Ge2Bi2Te5 in Cm by PET-MAD-S 1.6 (machine-learned potential) → volume per atom 33 Å^3/atom
Sc4InN5 in Immm, +2.4% [001] uniaxial strain by r²SCAN → electron effective mass 0.34 m_0